Computed values

1. Sc2AlF9 (P-3m1, trigonal): DD-r2SCANH computed Eg^dir 13.52 eV